[scalar-relativistic ωB97M-V] isolated neutral V–Zn atom pair, b = 0 trajectory on the lowest electronic state found, as a function of relative translational energy (remark: not checked against measurements): minimum internuclear distance at a collision energy of 1000 eV = 0.523 Å, minimum internuclear distance at a collision energy of 3000 eV = 0.3647 Å
[scalar-relativistic r²SCAN] isolated neutral F–Zr atom pair, b = 0 trajectory on the lowest electronic state found, as a function of relative translational energy (remark: not checked against measurements; r2SCAN's free Zr atom has a configuration that isn't the lowest in CCSD(T)): minimum internuclear distance at a collision energy of 1 eV = 1.386 Å, minimum internuclear distance at a collision energy of 3 eV = 1.345 Å, minimum internuclear distance at a collision energy of 10 eV = 1.241 Å, minimum internuclear distance at a collision energy of 30 eV = 1.076 Å, minimum internuclear distance at a collision energy of 100 eV = 0.855 Å
[scalar-relativistic CCSD(T)] isolated neutral Al–Kr atom pair, b = 0 trajectory on the lowest electronic state found, as a function of relative translational energy (remark: not checked against measurements): minimum internuclear distance at a collision energy of 1 eV = 2.370 Å, minimum internuclear distance at a collision energy of 3 eV = 2.002 Å, minimum internuclear distance at a collision energy of 10 eV = 1.639 Å, minimum internuclear distance at a collision energy of 30 eV = 1.334 Å, minimum internuclear distance at a collision energy of 100 eV = 0.994 Å, minimum internuclear distance at a collision energy of 300 eV = 0.722 Å
[scalar-relativistic MP2] an isolated pair of neutral Li and V atoms, lowest electronic state found, head-on collision, by centre-of-mass energy (remark: not checked against measurements): minimum internuclear distance at a collision energy of 3 eV = 1.483 Å, minimum internuclear distance at a collision energy of 10 eV = 1.132 Å, minimum internuclear distance at a collision energy of 30 eV = 0.878 Å, minimum internuclear distance at a collision energy of 100 eV = 0.621 Å, minimum internuclear distance at a collision energy of 300 eV = 0.4172 Å, minimum internuclear distance at a collision energy of 1000 eV = 0.2555 Å
[scalar-relativistic PBE0] isolated neutral N–K atom pair, b = 0 trajectory on the lowest electronic state found, as a function of relative translational energy (remark: not checked against measurements): minimum internuclear distance at a collision energy of 1000 eV = 0.3339 Å, minimum internuclear distance at a collision energy of 3000 eV = 0.2021 Å
[scalar-relativistic CCSD(T)] isolated neutral La–Hf atom pair, b = 0 trajectory on the lowest electronic state found, as a function of relative translational energy (remark: not checked against measurements): minimum internuclear distance at a collision energy of 1000 eV = 0.751 Å
[scalar-relativistic r²SCAN] isolated neutral Y–Ta atom pair, b = 0 trajectory on the lowest electronic state found, as a function of relative translational energy (remark: not checked against measurements): minimum internuclear distance at a collision energy of 300 eV = 0.936 Å, minimum internuclear distance at a collision energy of 1000 eV = 0.695 Å, minimum internuclear distance at a collision energy of 3000 eV = 0.514 Å
[scalar-relativistic ωB97M-V] an isolated pair of neutral Sb and Ba atoms, lowest electronic state found, head-on collision, by centre-of-mass energy (remark: not checked against measurements): minimum internuclear distance at a collision energy of 1 eV = 2.341 Å, minimum internuclear distance at a collision energy of 3 eV = 2.199 Å, minimum internuclear distance at a collision energy of 10 eV = 1.948 Å, minimum internuclear distance at a collision energy of 30 eV = 1.657 Å, minimum internuclear distance at a collision energy of 100 eV = 1.316 Å, minimum internuclear distance at a collision energy of 300 eV = 1.022 Å
[scalar-relativistic Hartree-Fock] an isolated pair of neutral Sc and W atoms, lowest electronic state found, head-on collision, by centre-of-mass energy (remark: not checked against measurements; lacks spin-orbit coupling, which matters here): minimum internuclear distance at a collision energy of 10 eV = 1.621 Å, minimum internuclear distance at a collision energy of 30 eV = 1.357 Å, minimum internuclear distance at a collision energy of 100 eV = 1.078 Å
[scalar-relativistic Hartree-Fock] isolated neutral Si–Zr atom pair, b = 0 trajectory on the lowest electronic state found, as a function of relative translational energy (remark: not checked against measurements): minimum internuclear distance at a collision energy of 1000 eV = 0.518 Å, minimum internuclear distance at a collision energy of 3000 eV = 0.3434 Å
[scalar-relativistic LDA] an isolated pair of neutral Sc and Ir atoms, lowest electronic state found, head-on collision, by centre-of-mass energy (remark: not checked against measurements): minimum internuclear distance at a collision energy of 300 eV = 0.842 Å, minimum internuclear distance at a collision energy of 1000 eV = 0.626 Å, minimum internuclear distance at a collision energy of 3000 eV = 0.4466 Å
[scalar-relativistic MP2] isolated neutral O–Hf atom pair, b = 0 trajectory on the lowest electronic state found, as a function of relative translational energy (remark: not checked against measurements; lacks spin-orbit coupling, which matters here): minimum internuclear distance at a collision energy of 1 eV = 1.286 Å, minimum internuclear distance at a collision energy of 3 eV = 1.258 Å, minimum internuclear distance at a collision energy of 10 eV = 1.183 Å, minimum internuclear distance at a collision energy of 30 eV = 1.052 Å, minimum internuclear distance at a collision energy of 100 eV = 0.856 Å
[scalar-relativistic MP2] an isolated pair of neutral Y and La atoms, lowest electronic state found, head-on collision, by centre-of-mass energy (remark: not checked against measurements): minimum internuclear distance at a collision energy of 1 eV = 2.108 Å, minimum internuclear distance at a collision energy of 3 eV = 2.009 Å, minimum internuclear distance at a collision energy of 10 eV = 1.815 Å, minimum internuclear distance at a collision energy of 30 eV = 1.563 Å, minimum internuclear distance at a collision energy of 100 eV = 1.257 Å, minimum internuclear distance at a collision energy of 300 eV = 0.972 Å
[scalar-relativistic r²SCAN] an isolated pair of neutral Mn and Os atoms, lowest electronic state found, head-on collision, by centre-of-mass energy (remark: not checked against measurements; lacks spin-orbit coupling, which matters here): minimum internuclear distance at a collision energy of 1 eV = 1.661 Å, minimum internuclear distance at a collision energy of 3 eV = 1.570 Å, minimum internuclear distance at a collision energy of 10 eV = 1.430 Å, minimum internuclear distance at a collision energy of 30 eV = 1.263 Å, minimum internuclear distance at a collision energy of 100 eV = 1.050 Å
[scalar-relativistic Hartree-Fock] an isolated pair of neutral B and Al atoms, lowest electronic state found, head-on collision, by centre-of-mass energy (remark: not checked against measurements): minimum internuclear distance at a collision energy of 1 eV = 1.569 Å, minimum internuclear distance at a collision energy of 3 eV = 1.460 Å, minimum internuclear distance at a collision energy of 10 eV = 1.253 Å, minimum internuclear distance at a collision energy of 30 eV = 0.953 Å, minimum internuclear distance at a collision energy of 100 eV = 0.643 Å, minimum internuclear distance at a collision energy of 300 eV = 0.441 Å
[scalar-relativistic r²SCAN] an isolated pair of neutral Sr and Pt atoms, lowest electronic state found, head-on collision, by centre-of-mass energy (remark: not checked against measurements): minimum internuclear distance at a collision energy of 300 eV = 0.952 Å, minimum internuclear distance at a collision energy of 1000 eV = 0.712 Å, minimum internuclear distance at a collision energy of 3000 eV = 0.521 Å
[scalar-relativistic LDA] isolated neutral Re–Hg atom pair, b = 0 trajectory on the lowest electronic state found, as a function of relative translational energy (remark: not checked against measurements; lacks spin-orbit coupling, which matters here): minimum internuclear distance at a collision energy of 1 eV = 2.236 Å, minimum internuclear distance at a collision energy of 3 eV = 2.067 Å, minimum internuclear distance at a collision energy of 10 eV = 1.814 Å, minimum internuclear distance at a collision energy of 30 eV = 1.556 Å, minimum internuclear distance at a collision energy of 100 eV = 1.265 Å
[scalar-relativistic LDA] an isolated pair of neutral He and N atoms, lowest electronic state found, head-on collision, by centre-of-mass energy (remark: not checked against measurements): minimum internuclear distance at a collision energy of 1000 eV = 0.114 Å, minimum internuclear distance at a collision energy of 3000 eV = 0.0506 Å
[scalar-relativistic r²SCAN] isolated neutral Cu–Hg atom pair, b = 0 trajectory on the lowest electronic state found, as a function of relative translational energy (remark: not checked against measurements): minimum internuclear distance at a collision energy of 1000 eV = 0.666 Å, minimum internuclear distance at a collision energy of 3000 eV = 0.4905 Å
[scalar-relativistic CCSD(T)] isolated neutral O–Tl atom pair, b = 0 trajectory on the lowest electronic state found, as a function of relative translational energy (remark: not checked against measurements; lacks spin-orbit coupling, which matters here): minimum internuclear distance at a collision energy of 1 eV = 1.548 Å, minimum internuclear distance at a collision energy of 3 eV = 1.486 Å, minimum internuclear distance at a collision energy of 10 eV = 1.355 Å, minimum internuclear distance at a collision energy of 30 eV = 1.178 Å, minimum internuclear distance at a collision energy of 100 eV = 0.939 Å, minimum internuclear distance at a collision energy of 300 eV = 0.717 Å
[scalar-relativistic CCSD(T)] isolated neutral Ne–Al atom pair, b = 0 trajectory on the lowest electronic state found, as a function of relative translational energy (remark: not checked against measurements): minimum internuclear distance at a collision energy of 1 eV = 1.928 Å, minimum internuclear distance at a collision energy of 3 eV = 1.546 Å, minimum internuclear distance at a collision energy of 10 eV = 1.236 Å, minimum internuclear distance at a collision energy of 30 eV = 1.006 Å, minimum internuclear distance at a collision energy of 100 eV = 0.777 Å, minimum internuclear distance at a collision energy of 300 eV = 0.535 Å
[scalar-relativistic CCSD(T)] isolated neutral Cl–Y atom pair, b = 0 trajectory on the lowest electronic state found, as a function of relative translational energy (remark: not checked against measurements; less sure, as one determinant describes the pair poorly): minimum internuclear distance at a collision energy of 100 eV = 1.059 Å
[scalar-relativistic Hartree-Fock] isolated neutral Zr–Cs atom pair, b = 0 trajectory on the lowest electronic state found, as a function of relative translational energy (remark: not checked against measurements): minimum internuclear distance at a collision energy of 1000 eV = 0.712 Å, minimum internuclear distance at a collision energy of 3000 eV = 0.507 Å
[scalar-relativistic MP2] isolated neutral Y–Xe atom pair, b = 0 trajectory on the lowest electronic state found, as a function of relative translational energy (remark: not checked against measurements): minimum internuclear distance at a collision energy of 3000 eV = 0.501 Å